gaseous RhHCl2(CO) / ωB97X-D3(BJ) / permanent dipole moment: 1.12 D
(101) surface of α-cristobalite SiO2 with a single-silanol density of 4.9 nm⁻², etch step (*NH)2(*O)SiF + HCl(g) → (*NH)2SiClF + *OH (HCl breaking the Si-O back bond; NH in place of two of the site's O neighbours), simulation cell of 1.63 nm² / transition-state theory on RPBE//r2SCAN+rVV10 (remark: r2SCAN+rVV10 missed its lab check on barriers) / decadic logarithm of the barrier-crossing frequency per vacant site in s⁻¹ from the gas at 1 Torr and 25 °C: -33.6 / decadic logarithm of the barrier-crossing frequency per vacant site in s⁻¹ from the gas at 1 Torr and 250 °C: -18.2 / decadic logarithm of the barrier-crossing frequency per vacant site in s⁻¹ from the gas at 1 Torr and 600 °C: -10.0 / log10 of the rate constant in s⁻¹ for passage from the adsorbed state through the TS at 25 °C: -25.9